Within rev-vdW-DF2, the reaction Ti(CH3CH(CH3)O)4* → Ti(CH3CH(CH3)O)3* + CH3CH(CH3)O* on Si-terminated C54-TiSi2(111) precovered with 2.8 CH3CH(CH3)O per nm² (supercell area of 1.82 nm²) (remark: the surface itself rearranges; the search may have missed a lower arrangement of the layer) is found to have a d$_{TS}$(Ti-O), breaking bond of 3.52 Å, an absolute value of the transition-state imaginary frequency, frozen slab of 98 1/cm, a transition-state net Bader charge of the adsorbate of -0.54 e and a zero-point energy contribution to the forward activation barrier of 0.05 eV.